Calculated properties

- NbWTe₄ [Cm]: rev-vdW-DF2 formation energy from the elements -0.24 eV/atom
- Mn₂FeCoNi₂ [P3m1]: SOGGA calculated bandgap energy 0.00 eV
- MgCdRh8Zn4Si2 [I4/mmm]: DFT (PBEsol) D(E) averaged from about 0.4 eV below to about 0.4 eV above EF 0.344 states/eV per atom
- InB₃N₂Sb₂ [Pmm2], in the InB₃N₂As₂ lattice: HSE06 hybrid DFT calculated lowest direct bandgap 0.397 eV
- C₃H₂₀N₄O₁₀ [Fmm2], pressure: 1 GPa: DD-RSH-CAM calculated bandgap energy 9.98 eV
- MgZrN₂ [I4₁/amd]: RPA@r²SCAN (remark: doubtful: it includes the strain energy of another functional's geometry) formation energy from the elements -1.53 eV/atom
- Sr₂UMgO₆ [Fm-3m]: r2SCAN meta-GGA second-order elastic constant C44 59.94 GPa, VRH Poisson's ratio 0.286, longitudinal wave velocity of the polycrystalline aggregate 5.658 km/s, S-wave velocity of the polycrystalline material 3.095 km/s, θD from the mean sound velocity 427.5 K
- SiGe₃ [P3m1], +3% (0001) biaxial strain: r2SCAN meta-GGA elastic strain energy 21.78 meV/atom, ⟨σ∥⟩ (tension positive) 5.114 GPa